PBE0-D3(BJ)//ωB97X-D3(BJ) predicts that the gas-phase dissociative ionization e⁻ + In(C5Me5)Me2 → In(C5Me5)Me⁺ + CH3 + 2 e⁻ (remark: not checked against measurements) has a thermochemical reaction threshold ΔE(0 K) of 7.74 eV.
ωB97M-V//ωB97X-D3(BJ) gives the gas-phase electron-impact dissociative ionization RuI2(CO)4 + e⁻ → RuI2(CO)3⁺ (rearranged) + CO + 2e⁻ (remark: not checked against measurements) a thermochemical reaction threshold ΔE(0 K) of 9.54 eV.
ωB97M-V//ωB97X-D3(BJ) gives the ionizing collision of an electron with a free MoOS molecule producing MoS + O⁺ + 2e (remark: not checked against measurements) a thermochemical reaction threshold ΔE(0 K) of 19.95 eV.
B2GP-PLYP-D3(BJ)//ωB97X-D3(BJ) predicts that the ionizing collision of an electron with a free RuFCl3 molecule producing RuCl3 + F⁺ + 2e (remark: not checked against measurements; a ground state's spin is unsure) has a thermochemical reaction threshold ΔE(0 K) of 20.66 eV.
ωB97M-V//ωB97X-D3(BJ) predicts that the gas-phase dissociative electron attachment e⁻ + ScH2(OH) → ScH(OH) + H⁻ (remark: not checked against measurements) has a thermochemical reaction threshold ΔE(0 K) of 2.33 eV.
B2GP-PLYP-D3(BJ)//ωB97X-D3(BJ) gives the gas-phase dissociative electron attachment e⁻ + Ti(NEtMe)3 → Ti(NEtMe)2 + NEtMe⁻ (remark: not checked against measurements) a thermochemical reaction threshold ΔE(0 K) of 3.04 eV.
PBE0-D3(BJ)//ωB97X-D3(BJ) gives the process e⁻ + CH2OH → CH2⁻ + OH (DEA, gas phase) (parent molecule: hydroxymethyl radical) (remark: not checked against measurements) a thermochemical reaction threshold ΔE(0 K) of 3.98 eV.
B2GP-PLYP-D3(BJ)//ωB97X-D3(BJ) gives the gas-phase dissociative electron attachment e⁻ + ZnHBr → ZnBr + H⁻ (remark: not checked against measurements) a thermochemical reaction threshold ΔE(0 K) of 2.71 eV.
CCSD(T)//ωB97X-D3(BJ) gives the gas-phase dissociative electron attachment e⁻ + GeH2(NCMe) → GeH2⁻ + MeCN (NCMe: acetonitrile) (remark: not checked against measurements) a thermochemical reaction threshold ΔE(0 K) of -0.43 eV.
CCSD(T)//ωB97X-D3(BJ) gives the gas-phase dissociative ionization e⁻ + AlMeBr2 → AlMeBr + Br⁺ + 2 e⁻ (remark: not checked against measurements) a thermochemical reaction threshold ΔE(0 K) of 16.05 eV.
CCSD(T)//ωB97X-D3(BJ) predicts that electron-impact dissociative attachment of AlOCl gas forming AlO and Cl⁻ (remark: not checked against measurements) has a thermochemical reaction threshold ΔE(0 K) of 0.87 eV.
ωB97M-V//ωB97X-D3(BJ) predicts that the gas-phase dissociative electron attachment e⁻ + YH(vinyl)2 → Y(vinyl)2 + H⁻ (remark: not checked against measurements) has a thermochemical reaction threshold ΔE(0 K) of 2.44 eV.
PBE0-D3(BJ)//ωB97X-D3(BJ) gives the gas-phase dissociative electron attachment e⁻ + BH2(vinyl) → BH(vinyl) + H⁻ (remark: not checked against measurements) a thermochemical reaction threshold ΔE(0 K) of 3.57 eV.
B2GP-PLYP-D3(BJ)//ωB97X-D3(BJ) predicts that dissociative ionization of gas-phase YCl3(C2H4) by electron impact to give YCl2(C2H4)⁺ + Cl + 2e⁻ (remark: not checked against measurements) has a thermochemical reaction threshold ΔE(0 K) of 11.42 eV.
r2SCAN-D4//ωB97X-D3(BJ) predicts that the formation of the C2H3⁺/F⁻ ion pair in electron collisions with free C2H3F molecules (parent molecule: fluoroethylene) (remark: not checked against measurements) has a thermochemical reaction threshold ΔE(0 K) of 10.65 eV.
r2SCAN-D4//ωB97X-D3(BJ) gives electron-impact dissociative attachment of TeO2Cl2 gas forming TeOCl2 and O⁻ (remark: not checked against measurements) a thermochemical reaction threshold ΔE(0 K) of 0.61 eV.
ωB97M-V//ωB97X-D3(BJ) predicts that the gas-phase ion-pair formation e⁻ + YOF → YF⁺ + O⁻ + e⁻ (remark: not checked against measurements) has a thermochemical reaction threshold ΔE(0 K) of 11.24 eV.
PBE0-D3(BJ)//ωB97X-D3(BJ) predicts that electron-impact dissociative attachment of SnCl2I2 gas forming SnClI2 and Cl⁻ (remark: not checked against measurements) has a thermochemical reaction threshold ΔE(0 K) of -0.16 eV.
r2SCAN-D4//ωB97X-D3(BJ) predicts that the gas-phase dissociative ionization e⁻ + InCl2(NHtBu) → InCl(NHtBu)⁺ + Cl + 2 e⁻ (remark: not checked against measurements) has a thermochemical reaction threshold ΔE(0 K) of 10.77 eV.
PBE0-D3(BJ)//ωB97X-D3(BJ) predicts that dissociative attachment of an electron to the isolated 1:1 tetrahydrofuran adduct of TaF5 to give the TaF5⁻ anion and free THF (thf: tetrahydrofuran) (remark: not checked against measurements) has a thermochemical reaction threshold ΔE(0 K) of 0.10 eV.
B2GP-PLYP-D3(BJ)//ωB97X-D3(BJ) gives electron-impact dissociative attachment of RuBr3 gas forming RuBr2 and Br⁻ (remark: not checked against measurements) a thermochemical reaction threshold ΔE(0 K) of -1.13 eV.
PBE0-D3(BJ)//ωB97X-D3(BJ) gives the Ti⁺ + Cl⁻ ion-pair channel in gas-phase electron–TiCl collisions (remark: not checked against measurements) a thermochemical reaction threshold ΔE(0 K) of 7.60 eV.
r2SCAN-D4//ωB97X-D3(BJ) predicts that electron-impact dissociative attachment of POBr2 gas forming POBr and Br⁻ (remark: not checked against measurements) has a thermochemical reaction threshold ΔE(0 K) of -1.90 eV.
r2SCAN-D4//ωB97X-D3(BJ) predicts that the gas-phase dissociative ionization e⁻ + SiCpMe3 → SiMe3 + Cp⁺ + 2 e⁻ (remark: not checked against measurements) has a thermochemical reaction threshold ΔE(0 K) of 11.16 eV.
r2SCAN-D4//ωB97X-D3(BJ) gives the gas-phase dissociative ionization e⁻ + ZrCl(NMe2) → Zr(NMe2) + Cl⁺ + 2 e⁻ (remark: not checked against measurements; a ground state's spin is unsure) a thermochemical reaction threshold ΔE(0 K) of 18.53 eV.
CCSD(T)//ωB97X-D3(BJ) predicts that the gas-phase ion-pair formation e⁻ + IrMe(CO)2 → IrMe(CO)⁻ + CO⁺ + e⁻ (remark: not checked against measurements) has a thermochemical reaction threshold ΔE(0 K) of 13.72 eV.
PBE0-D3(BJ)//ωB97X-D3(BJ) gives the gas-phase dissociative ionization e⁻ + B(vinyl)2 → B(vinyl) + C2H3⁺ + 2 e⁻ (remark: not checked against measurements) a thermochemical reaction threshold ΔE(0 K) of 13.12 eV.
B2GP-PLYP-D3(BJ)//ωB97X-D3(BJ) gives the gas-phase ion-pair process e⁻ + TaCl(NH2) → TaCl⁺ + NH2⁻ + e⁻ (remark: not checked against measurements; a ground state's spin is unsure) a thermochemical reaction threshold ΔE(0 K) of 11.45 eV.
r2SCAN-D4//ωB97X-D3(BJ) predicts that dissociative electron ionisation of isolated Mg(OH) (products: Mg, OH⁺, 2 e⁻) (remark: not checked against measurements) has a thermochemical reaction threshold ΔE(0 K) of 16.24 eV.
ωB97M-V//ωB97X-D3(BJ) gives the gas-phase dissociative electron attachment e⁻ + Et2S → CH3CHSCH2CH3⁻ + H (parent molecule: diethyl sulfide) (remark: not checked against measurements) a thermochemical reaction threshold ΔE(0 K) of 3.44 eV.
B2GP-PLYP-D3(BJ)//ωB97X-D3(BJ) gives the gas-phase dissociative electron attachment e⁻ + BMe2Br → BMe2⁻ + Br (remark: not checked against measurements) a thermochemical reaction threshold ΔE(0 K) of 4.54 eV.
PBE0-D3(BJ)//ωB97X-D3(BJ) predicts that the gas-phase dissociative ionization e⁻ + WCpH → WH + Cp⁺ + 2 e⁻ (remark: not checked against measurements) has a thermochemical reaction threshold ΔE(0 K) of 12.23 eV.